Simulation summary

Compound; Space group; System; measured; Functional; Remark; net magnetic moment μ [μ_B/atom]
VNbO4; Pmma; -; -; DFT-r2SCAN; -; 0.27
FeO; P4₂/mmc, no. 131; -; -; DFT-PBEsol; not the ground state; 1.02
Co₄Al₃Fe; P4/mmm, no. 123; +3% equibiaxial strain in (100); -; PW91; -; 0.67
Co₄InTl; P-6m2, no. 187; at 2 GPa; -; DFT (LDA); -; 0.61
FePtPdNi; R3m, no. 160; +2% equibiaxial strain in (10-10); -; DFT-PBEsol; -; 1.01
Sb₂TiAlO₆; Pmm2, no. 25; at 7.5 GPa; -; DFT-PBE; -; 0.04
B2 CoSi; -; -; -; WC; -; 0.25
Sr₂HfRuO₆; I4/m, no. 87; -; -; WC; -; 0.20
NdMn₂Si₂; I4/mmm, no. 139; +1% uniaxial deformation along [001]; unstrained NdMn2Si2 (ThCr2Si2 type, I4/mmm): saturation moment per atom 1.03 μB (powder, 4.2 K, at 20 kOe, Faraday method); DFT-PBEsol; -; 1.31
TiFe₆Si₆; P6/mmm, no. 191; -; -; DFT-PBEsol; -; 0.57
ZrVN₂; P4/mmm, no. 123; -; -; DFT-PBEsol; doubtful; 0.14
Mg₂Fe₂AuGa₇; C2/c, no. 15; -; -; DFT-PBE; -; 0.00
NaMnAsO4; Pnma; -; -; DFT-PBE; not the ground state; 0.71
ZnMn₂O₄; Imma, no. 74; -1% equibiaxial strain in (001); -; MS2; -; 0.29
MnP-type FeP; Pnma; +3.38% shear strain between [010] and [001]; -; DFT-PBE; -; 0.00
K₂LiCo₃F₁₂; C2/m, no. 12; -; -; DFT-r2SCAN; -; 0.22